Calculated properties

IrRhHgGa (space group F-43m) by optB86b-vdW -> volume per atom 15.6 A^3/atom